First-principles data

At the ωB97M-V//ωB97X-D3(BJ) level, the gas-phase dissociative ionization e⁻ + WCl5(SMe) → WCl5 + SMe⁺ + 2 e⁻ (remark: not checked against measurements) shows a thermodynamic threshold energy at 0 K of 10.33 eV.
According to rev-vdW-DF2, CN adsorbed on Ir(111) precovered with 3.9 C per nm² (1.03 nm² cell) (remark: this method missed its lab check on clean surfaces; the search may have missed a lower arrangement of the layer) has a formation energy relative to CH4(g), NH3(g) and H2(g) of 2.71 eV and a ΔE_ads relative to the clean surface (positive = weaker adsorption) of 0.31 eV.
According to r2SCAN+rVV10, pyrrole adsorbed on amorphous HfO2 surface with an OH density of 6.7 nm⁻² (lateral cell area: 1.19 nm²) (remark: one patch of a glass that a learned potential made) has a d(C_ads–Hf_surf), shortest of 2.98 Å and a net Bader charge of the adsorbed molecule of 0.04 e.
According to r²SCAN, a Ga atom (with a share of the trapped electrons; neighbours O at 1.84, 1.87 and 1.87 Å; nearest metal Ga at 2.44 Å; 1.49 Å from the defect) at an O vacancy (charge 0; the missing O was bonded to 3 Ga; nearest metals Ga at 1.5 Å, Ga at 1.6 Å, Ga at 2.2 Å, Ga at 3.4 Å and Ga at 3.7 Å) in Ga-Zn-O in the amorphous phase (Ga:Zn at. ratio 5:1) (remark: a learned potential made the glass) has a Δns in the atomic sphere relative to the same atom without the defect of 0.05.
According to r²SCAN, As on Si's site next to interstitial O in α-quartz SiO2 [P3221] (in its lowest form at each charge) (remark: not checked against measurements) has a relaxation volume in charge state 0 of 14.4 Å3.
According to r²SCAN, an O atom (bonded to 1 Ga and 3 Zn; 2.87 Å from the defect) at an O vacancy (charge 0; the missing O was bonded to 3 In and 1 Ga; nearest metals Ga at 1.4 Å, In at 1.9 Å, In at 2.2 Å, In at 2.6 Å and Ga at 3.4 Å) in amorphous InGaZnO4 (remark: such values missed their lab check; a learned potential made the glass) has a ¹⁷O QCC (C_Q) of -3.39 MHz and a quadrupolar asymmetry parameter ηQ of 0.37.
According to r2SCAN-D4//ωB97X-D3(BJ), the gas-phase ion-pair formation e⁻ + Sb(iPr)Cl2 → Sb(iPr)Cl⁺ + Cl⁻ + e⁻ (remark: not checked against measurements) has a thermodynamic threshold energy at 0 K of 7.61 eV.
At the ωB97X-D3(BJ) level, the gas-phase insertion TaBr5 + SiCl2 → Ta(SiBrCl2)Br4 (remark: the bond is only partly broken in the product) shows an internuclear distance R(Ta-Br) of the ruptured bond in the reaction product of 2.89 Å, a Mayer bond order (MBO) of the cleaved Ta–Br bond in the product of 0.39, a length of the newly formed Ta–Si bond in the product of 2.57 Å, a Mayer bond order (MBO) of the newly formed Ta–Si bond in the product of 0.85, a length of the newly formed Si–Br bond in the product of 2.28 Å and a Mayer bond order (MBO) of the newly formed Si–Br bond in the product of 0.95.
At the rev-vdW-DF2//r2SCAN+rVV10 level, AlMe2Cl adsorbed on GaAs(100)-(2×2), ending in As-S pairs (coverage 0.78 × 10¹⁴ cm⁻², molecular state) (remark: not checked against measurements) shows a ΔE_ads relative to ½ [Al(CH3)2Cl]2(g) of -0.52 eV.
According to r²SCAN, an extra Zn atom in amorphous SiOₓ with x = 1.5 (charge +1, mean over cells' lowest sites) (remark: this method missed its lab check; the glass is a bond-switching model) has a first-neighbour distance of the Zn atom of 2.10 Å.
At the CCSD(T)//PBE0-D3(BJ) level, the gas-phase reaction Hf(OMe)3(OiPr) → Hf(OMe)2(OiPr) + OMe (remark: not checked against measurements) shows a bond strength as the dissociation enthalpy at T = 298 K of 496.2 kJ mol⁻¹.
At the r²SCAN level, Pca2₁ HfO2 with 12.5% Ti on the cation sites ((111) film, 0% epitaxial strain, one Hf28Ti4O64 SQS supercell) (remark: not checked against measurements) shows a theoretical band gap (counting any defect levels) of 3.31 eV.
At the transition-state theory on optB88-vdW//r2SCAN+rVV10 level, trimethylaluminium adsorbed on a full inhibitor layer of (dimethylamino)trimethylsilane (bound by SiMe3(NMe2) → SiC5H14N* + ½ H2; 1.9 per nm²) on bare Ru(0001) (1.57 nm² cell) (remark: not checked against measurements; the inhibitors move aside, over an unknown barrier; with estimated vibrations) shows an activation energy for molecular desorption from the Arrhenius equation at 250 °C of 0.83 eV, a common logarithm of k_des in s⁻¹ for the molecularly adsorbed species leaving intact at 150 °C of 8.6, a common logarithm of k_des in s⁻¹ for the molecularly adsorbed species leaving intact at 250 °C of 10.5 and a common logarithm of k_des in s⁻¹ for the molecularly adsorbed species leaving intact at 350 °C of 11.8.
According to ωB97M-V/SMD//B3LYP-D4, Si–O bond cleavage in Si(OH)3-OB(OH)3⁻ (borosilicate glass cluster model) by H3PO4 in aqueous solution (microsolvated by 3 extra waters, 1 mol/L etchant, associative route) (remark: this method missed its lab check) has a product complex (PC) electronic energy relative to infinitely separated reactants of -85.0 kJ mol⁻¹.
According to rev-vdW-DF2, an adlayer of Al(CH3) on Cu(111) (0.9 nm² cell) has a work function at a coverage of 1.1 per nm² of 4.56 eV, an average QTAIM (Bader) charge per adsorbate at 1.1 nm⁻² of 0.97 e, a work function at a coverage of 4.4 per nm² of 4.23 eV, an average QTAIM (Bader) charge per adsorbate at 4.4 nm⁻² of 0.95 e, a work function at a coverage of 6.7 per nm² of 4.24 eV and an average QTAIM (Bader) charge per adsorbate at 6.7 nm⁻² of 0.95 e.
According to PBE0-D3(BJ)/SMD//B3LYP-D4, the aqueous cleavage of the Si-Si bond of Si(SiH3)F2-SiH3 (a cluster model of silicon) by water (helped by ethylenediamine) (3 further explicit waters, etchant at 1 mol/L, associative path) (remark: this method missed its lab check; in ωB97M-V/SMD it lies below a neighboring minimum, so is no barrier from that side) has a ΔG of TS2 vs. separated reactants (H transfer, 25 °C) of -17.6 kJ mol⁻¹.
At the transition-state theory on HSE06-D3(BJ)//r2SCAN+rVV10 with a CCSD(T) cluster correction level, the reaction N-H* + SiH2Cl2 → N-SiHCl2* + H2 (first ligand exchange) on β-Si3N4(0001) terminated with 6.0 NH2 and 6.0 NH groups per nm² (periodic cell with a 1.50 nm² cross section) (remark: r2SCAN+rVV10 missed its lab check on barriers; other bonds change too) shows a common logarithm of the rate coefficient in s⁻¹ for reaction from the adsorbed state at T = 300 °C of 0.4 and a common logarithm of the rate coefficient in s⁻¹ for reaction from the adsorbed state at T = 400 °C of 2.1.
At the PBE0-D3(BJ) level, gaseous SiH3(StBu) shows a dipole moment of 1.80 D, a highest occupied molecular orbital (HOMO) energy of -6.87 eV, a theoretical E_gap (HOMO-LUMO) of 6.63 eV, a zero-point vibrational energy (ZPVE) of 390.0 kJ mol⁻¹, a standard entropy S° at 298 K of 388 J/(mol K) and a harmonic wavenumber of the strongest infrared band of 910 cm^-1.
At the a mean-field microkinetic model on rev-vdW-DF2 (worse than guessing on published processes) level, the Mo(acac)3–HI–H2 thermal ALD process for Mo on Mo(110) (doses: 10 Pa for 2 s then 100 Pa for 10 s then 100 Pa for 10 s, with 5 s purges, acac: acetylacetonate) (remark: this model missed its lab check; the precursor already loosens a ligand as it lands; the model has no sink for the precursor's carbon, so any that stays limits growth; no growth of Mo, with solid MoC favoured; that may be false, as this functional puts deposition too far uphill) shows a net growth per cycle (GPC) of Mo at 100 °C of 0.00 atoms/nm², a net growth per cycle (GPC) of Mo at 200 °C of 0.00 atoms/nm², a net growth per cycle (GPC) of Mo at 300 °C of 0.00 atoms/nm² and a net growth per cycle (GPC) of Mo at 400 °C of 0.00 atoms/nm².
According to transition-state theory on rev-vdW-DF2//r2SCAN+rVV10, the reaction O-H* + MoF6 → O-MoF5* + HF at a full inhibitor layer of butylphosphonic acid (bound by BuPO3H2 + OH* → PC4H10O3* + H2O; 5.4 per nm²), less one molecule per cell, on amorphous Al2O3 surface with an OH density of 7.2 nm⁻² (1.11 nm² periodic slab, gas held at 10 Pa) (remark: not checked against measurements; one patch of a glass that a learned potential made; the reference layer relaxed to a lower form; the slab has a lower form; with estimated vibrations) has a log10 of the surface reaction rate constant relative to the adsorbed state, k in s⁻¹, T = 400 °C of 1.6.
At the CCSD(T)//ωB97X-D3(BJ) level, the gas-phase dissociative ionization e⁻ + SiHF2Br → SiHFBr + F⁺ + 2 e⁻ (remark: not checked against measurements) shows a thermodynamic threshold energy at 0 K of 24.14 eV.
According to rev-vdW-DF2, an ordered monolayer of the thiol C2H6S (R-SH → RS* + ½ H2, R = ethyl) on bare Ta(110) (3.72 molecules per nm², 2 per cell) (remark: not checked against measurements) has a per-molecule reaction energy ΔEr (from the uncoated surface and gaseous reactant, ΔEr < 0 favorable) of -2.96 eV, an area-normalized reaction energy with respect to the uncoated substrate and the vapor (negative values favorable) of -11.0 eV/nm² and a substrate workfunction (WF) before SAM deposition of 5.00 eV.
According to RPBE, diffusion of the Al self-interstitial along the Σ3 (112)[1-10] symmetric tilt grain boundary in CsCl-type NiAl (remark: not checked against measurements) has a migration energy along [1-10] of 0.83 eV.
At the ωB97M-V/SMD//B3LYP-D4 level, water-induced In–N bond scission in aqueous In(OH)2(H2O)-NHIn(OH)2(H2O) (a molecular model of InN) (neat H₂O, hydrolytic route, 3 added explicit H₂O) (remark: this method missed its lab check; the metal has fewer neighbors than in many solids, so may react far more easily than its film; the metal may hold too few waters; ωB97M-V's barriers on metals are below measured ones; forms with a further bridge, which can be much lower, were left out) shows a gas-phase electronic contribution to the activation free energy at 25 °C of 60.6 kJ mol⁻¹, a continuum solvation contribution to the Gibbs energy of activation at 25 °C of 0.4 kJ mol⁻¹, a zero-point vibrational energy (ZPVE) contribution to the Gibbs energy of activation at 25 °C of -1.2 kJ mol⁻¹, a thermal enthalpy contribution to the Gibbs free energy of activation at 25 °C of 0.2 kJ mol⁻¹ and an entropic contribution (−TΔS‡) to the Gibbs free energy of activation at 25 °C of -1.5 kJ mol⁻¹.